Simulation summary

| Crystal | Symmetry | Case | Method | r2SCAN+vdW rms vibrational amplitude of Ge per Cartesian direction at 298 K [Å] |
|---|---|---|---|---|
| ZnBeGe2N4 | Pmn21 | element: Ge | r2SCAN+rVV10, harmonic | 0.052 |